CuAu-ordered InAlAs2 (P-4m2) by SCAN -> computed maximum gap around the Fermi energy 1.062 eV, computed energy separation between the highest filled and lowest empty states 1.062 eV
GaAlN2 (P3m1), (11-20) surface, 7.9 Å film by PET-MAD-S 1.6 (machine-learned potential) -> surface energy 2.19 J/m²
ordered Hf₀.₂₅Zr₀.₇₅O₂ (I-42m), neutral Hf antisite on the Zr site (site 1 of 2), 24-atom host supercell by HSE06@PBE -> computed maximum gap around the Fermi energy 6.227 eV, computed energy separation between the highest filled and lowest empty states 6.227 eV
Pt5PdSi3 (C2), Au substituting for Pd, 1 in 4 by GGA-PBE -> electronic density of states near the Fermi level (within about 0.4 eV) 0.280 states/eV per atom
Ni₃Cu₃Sn₂ (P-6m2) by GGA-PBE -> electronic density of states near the Fermi level (within about 0.4 eV) 0.567 states/eV per atom
ordered CsCl₀.₅Br₀.₅ (R-3m) by GGA-PBE -> computed maximum gap around the Fermi energy 4.434 eV, computed energy separation between the highest filled and lowest empty states 4.434 eV
thortveitite-type Zn₂V₂O₇ by GGA-PBEsol -> average ε∞ 5.601, static refractive index n(0) averaged over directions 2.367
Ga₂AlAs₃ (Imm2), (010) surface plane, slab thickness = 6.1 Å by optB88-vdW (remark: doubtful: it includes the strain energy of another functional's geometry) -> surface energy 0.76 J/m²
rock-salt NaH, (110) surface plane, slab thickness = 5.1 Å by GGA-PBE -> electron affinity 1.63 eV
ordered AlP₀.₅As₀.₅ (Pmn2₁), (110) surface plane, slab thickness = 13.6 Å by r²SCAN -> E_vac − E_VBM 5.73 eV
Ga₂InAsSb₂ (P3m1), (11-20) surface plane, slab thickness = 6.5 Å by revPBE+D3 -> electron affinity 4.31 eV
In2H2ClF3 (Fmmm) by PET-MAD-S 1.6 (machine-learned potential) -> modulus of rigidity (Hill average) 29.22 GPa, E_VRH 76.38 GPa, highest phonon frequency at q = 0 for the cell used in the calculation 1746 cm^-1